Simulation summary

r²SCAN run on YbZrO₃ in Pnma finished: total magnetic moment per atom = 0.00 μB/atom
r²SCAN run on EuNiGe in Pnma finished: total magnetic moment per atom = 2.33 μB/atom
HSE06 run on LiMg6GaO8 in P4/mmm finished: total magnetic moment per atom = 0.00 μB/atom
r²SCAN run on Li₅Rh₃O₈ in R3̄m finished: total magnetic moment per atom = 0.00 μB/atom
HSEsol run on thallium arsenic selenide in R3m finished: total magnetic moment per atom = 0.00 μB/atom
r²SCAN run on wurtz-stannite Li₂CdGeS₄ finished: total magnetic moment per atom = 0.00 μB/atom
HSE06+D3 run on SO₃I₃Cl in P2₁ finished: total magnetic moment per atom = 0.00 μB/atom
r2SCAN+U run on FeSbF₆ in R3̄ finished: total magnetic moment per atom = 0.00 μB/atom
r2SCAN+rVV10 run on Li₃Ga₂I₆ in P3̄1m finished: total magnetic moment per atom = 0.00 μB/atom
r2SCAN+rVV10 run on Mn₃Cr₂N₅ in Cmc2₁ finished: total magnetic moment per atom = 0.00 μB/atom
r²SCAN run on YbAlB₄ in Cmmm finished: total magnetic moment per atom = 0.00 μB/atom
r²SCAN run on BaSr₃Nb₂Mo₂O₁₂ in R32 finished: total magnetic moment per atom = 0.00 μB/atom
r2SCAN+rVV10 run on LiMgN in P42/mmc finished: total magnetic moment per atom = 0.00 μB/atom
r²SCAN run on Li₃Ni₃NbO₈ in C2/m finished: total magnetic moment per atom = 0.00 μB/atom
r²SCAN run on Mo₄SiP₃ in P6̄m2 finished: total magnetic moment per atom = 0.00 μB/atom
r2SCAN+rVV10 run on ScSn₂NbO₆ in R3m finished: total magnetic moment per atom = 0.00 μB/atom
r2SCAN+rVV10 run on CsAgLaBrCl₄ in Ima2 finished: total magnetic moment per atom = 0.00 μB/atom
r²SCAN run on ZnBe₂N₂ in P4̄m2 finished: total magnetic moment per atom = 0.00 μB/atom
r2SCAN+rVV10 run on K₃NaS₂ in P4₂/mcm finished: total magnetic moment per atom = 0.00 μB/atom
r²SCAN run on Li₂NbH₇ in I4/mmm finished: total magnetic moment per atom = 0.00 μB/atom
r2SCAN+U run on Li2CaSiO4 in I-42m finished: total magnetic moment per atom = 0.00 μB/atom
r²SCAN run on NbVBC in Cmcm finished: total magnetic moment per atom = 0.09 μB/atom
r²SCAN run on LiBe₂(BO₃)F₂ in P321 finished: total magnetic moment per atom = 0.00 μB/atom
r²SCAN run on Rh₃B in P6₃22 finished: total magnetic moment per atom = 0.00 μB/atom
r²SCAN run on Mn(IO₃)F in Pnma finished: total magnetic moment per atom = 0.00 μB/atom
PBE run on barium zinc fluoride in Cmc2₁ finished: total magnetic moment per atom = 0.00 μB/atom
r²SCAN run on NaAuF4 in P42/m finished: total magnetic moment per atom = 0.00 μB/atom
PBE run on Cs₂Li₃GaO₄ in Ibam finished: total magnetic moment per atom = 0.00 μB/atom
HSE06 run on ScOF in Pbcm finished: total magnetic moment per atom = 0.00 μB/atom
r²SCAN run on Al3PSe3 in Pmn21 finished: total magnetic moment per atom = 0.00 μB/atom
r²SCAN run on CaSi2B2O8 in P21/c finished: total magnetic moment per atom = 0.00 μB/atom
PBE run on rubidium orthoborate in P6₃/m finished: total magnetic moment per atom = 0.00 μB/atom